Computed values

We ran optB88-vdW on Al_i[0] in HfZr3Al2C2 (space group P3m1, trigonal) (32-atom supercell, referenced to the pure elements) (remark: doubtful: it includes the strain energy of another functional's geometry) and found that its ΔE_f is -0.83 eV. When v_Co[0] (site 1 of 2) in Fe11Co2Pt2Ni (space group Pmm2, orthorhombic) (32-atom supercell, referenced to the pure elements) is calculated with SevenNet-l3i5 (machine-learned potential), the ΔE_f is 1.60 eV.